Computed values

| Compound | Symmetry | Case | Theory | Result | measured |
|---|---|---|---|---|---|
| Mg | Fm-3m | (001) surface | r2SCAN | work function Φ 3.68 eV | Mg (P63/mmc): work function = 3.68 eV (polycrystal, photoelectric) |
| monoclinic Ca₂Fe₇O₁₁ | C2/m, no. 12 | - | r2SCAN+U | mean atomic volume 10.7 Å³/atom | - |